According to HSE06, a missing gallium atom complexed with silicon replacing gallium (V_Ga–Si_Ga) in zinc blende gallium phosphide (charge 0, spin 1, about Cs symmetry, nucleus: P with 4 Ga at 2.36 to 2.39 Å, 3.85 Å from the atom with the most spin, mean of 2 alike) (remark: the isotropic part lacks core polarization) has a weakest principal phosphorus-31 hyperfine coupling of 12.3 MHz, a median-magnitude eigenvalue of A(³¹P) of 12.8 MHz and a largest-magnitude principal value of the ³¹P hyperfine tensor of 36.3 MHz. At the HSE06 level, a missing indium atom complexed with selenium replacing phosphorus (V_In–Se_P) in zinc blende indium phosphide (charge -1, spin 1/2, about Cs symmetry, nucleus: P with 3 In at 2.51 to 2.53 Å, 4.02 Å from the atom with the most spin, mean of 2 alike) (remark: the isotropic part lacks core polarization) shows a weakest principal phosphorus-31 hyperfine coupling of 50.2 MHz, a median-magnitude eigenvalue of A(³¹P) of 50.7 MHz and a largest-magnitude principal value of the ³¹P hyperfine tensor of 70.2 MHz.